Calculations on an O atom (in C5H5FeO3; bonded to 2 O) of the adsorbed product of the step O-Fe(C5H5)* + O3 → O-Fe(C5H5O3)* (earlier: FeCp2 binds at O-H and loses Cp as CpH) on α-cristobalite SiO2(101) with 4.9 single silanols per nm² (coverage 0.61 per nm²) with r2SCAN on r2SCAN+rVV10 geometries (remark: the product may have lower forms) yield an atoms-in-molecules (AIM) charge on O in the ground state of -0.06 e.